Compound	Space group	Method	Result
URhSb	F-43m	r²SCAN	highest spin moment in any atom-centred sphere 1.93 Bohr magnetons
Cu3O2(SO4)	#4	r2SCAN+U	highest spin moment in any atom-centred sphere 0.64 Bohr magnetons; relative energy of the lowest-lying non-altermagnetic spin structure (lowest altermagnet taken as zero) -1.2 meV per magnetic atom
FeZnAl2	#123	r²SCAN	highest spin moment in any atom-centred sphere 1.31 Bohr magnetons
Ca2MgIrO6	C2/m	r²SCAN	highest spin moment in any atom-centred sphere 1.13 Bohr magnetons